Calculated properties

Compound  Case  Functional  Remark  ³¹P Fermi contact hyperfine constant [MHz]  b(³¹P) (A∥ = a + 2b) [MHz]
cubic gallium monophosphide  Hg incorporated on the Ga sublattice (Hg_{Ga}), charge 0, spin 1/2, about Cs symmetry, nucleus: P with 4 Ga at 2.36 Å, 7.84 Å from the atom with the most spin, mean of 2 alike  r2SCAN on HSE06 geometries  probably depends on the cell's size; sensitive to the k-mesh; the isotropic part lacks core polarization  12.9  8.73